Computed values

* Y2ScInN4 (P4/mmm): DFT-PBEsol Voigt–Reuss–Hill shear modulus 121.4 GPa, Hill-averaged Young's modulus 296.2 GPa, second-order elastic constant C11 330.5 GPa, second-order elastic constant C12 99.24 GPa, second-order elastic constant C13 96.06 GPa, second-order elastic constant C33 342.5 GPa